DFT results

gaseous V(OiPr)3, name: triisopropoxovanadium
functional: ωB97M-V//ωB97X-D3(BJ)
2S+1 (ground state): 3

gaseous FeH⁻, anion of: iron monohydride
functional: ωB97M-V//ωB97X-D3(BJ)
2S+1 (ground state): 5

gaseous Cr(CO)5⁻, anion of: pentacarbonylchromium
functional: ωB97M-V//ωB97X-D3(BJ)
2S+1 (ground state): 2

gaseous NiCpH⁺, rearranged, cation of: (cyclopentadienyl)hydridonickel
functional: ωB97M-V//ωB97X-D3(BJ)
2S+1 (ground state): 2

gaseous RhOCl(CO)2
functional: ωB97M-V//ωB97X-D3(BJ)
multiplicity of the electronic ground state: 3

gaseous TiCl, name: titanium monochloride
functional: ωB97M-V//ωB97X-D3(BJ)
2S+1 (ground state): 4

gaseous RhCp(PF3)⁺, cation of: (cyclopentadienyl)(trifluorophosphine)rhodium
functional: ωB97M-V//ωB97X-D3(BJ)
2S+1 (ground state): 2

gaseous Co(mmp)3, mmp: 1-methoxy-2-methyl-2-propoxo
functional: ωB97M-V//PBE0-D3(BJ)
remark: a ground state's spin is unsure
ground-state 2S+1: 5

gaseous PtI4⁺, rearranged, cation of: platinum tetraiodide
functional: ωB97M-V//ωB97X-D3(BJ)
2S+1 (ground state): 2

gaseous CoI, name: cobalt monoiodide
functional: ωB97M-V//ωB97X-D3(BJ)
2S+1 (ground state): 3

gaseous CoCp⁺, cation of: (cyclopentadienyl)cobalt
functional: ωB97M-V//ωB97X-D3(BJ)
2S+1 (ground state): 4

gaseous NI⁻, in loosely held pieces, anion of: nitrogen monoiodide
functional: ωB97M-V//ωB97X-D3(BJ)
2S+1 (ground state): 4

gaseous TiO, name: titanium monoxide
functional: ωB97M-V//ωB97X-D3(BJ)
2S+1 (ground state): 3

gaseous TiI2⁺, cation of: titanium diiodide
functional: ωB97M-V//ωB97X-D3(BJ)
2S+1 (ground state): 2

gaseous Rh(CO)4⁺, cation of: tetracarbonylrhodium
functional: ωB97M-V//ωB97X-D3(BJ)
2S+1 (ground state): 1

gaseous WCl2(NH2), name: amidodichlorotungsten
functional: ωB97M-V//ωB97X-D3(BJ)
2S+1 (ground state): 4